With HSE, we obtain for NaCa2SbO [P4/mmm] a ΔHf of -1.7 eV atom⁻¹.
With r²SCAN, we obtain for ScPt2In [I-4m2] a ΔHf of -1.0 eV atom⁻¹.
Calculations on Al3N2P [P3m1] with GGA-PBEsol yield a ΔHf of -0.9 eV atom⁻¹.
With PET-OMAD-S (machine-learned potential), we obtain for Al2Se5 [I4/m] a ΔHf of -0.6 eV atom⁻¹.
With HSE, we obtain for TaNbAsN [Pc] a ΔHf of -0.7 eV atom⁻¹.
Calculations on Ag2CdSiSe4 [I-42m] with PET-OMAD-S (machine-learned potential) yield a ΔHf of -0.3 eV atom⁻¹.
With r2SCAN+D4, we obtain for Sr2SI2 [P-3m1] a ΔHf of -2.3 eV atom⁻¹.
Calculations on YTiMoIr2 [I-4m2] with MS-B86bl yield a ΔHf of -0.6 eV atom⁻¹.
With SCAN+rVV10, we obtain for Ag4TeSe [P4mm] a ΔHf of 0.0 eV atom⁻¹.
Calculations on Ag2CdZn3Ga2S8 [P1] with SevenNet-l3i5 (machine-learned potential) yield a ΔHf of -0.6 eV atom⁻¹.
Calculations on ZrSnSe3Te [P3m1] with HSE (remark: doubtful: it includes the strain energy of another functional's geometry) yield a ΔHf of -0.9 eV atom⁻¹.
With PET-MAD-S 1.6 (machine-learned potential), we obtain for Ta5Al [Cmmm] a ΔHf of -0.1 eV atom⁻¹.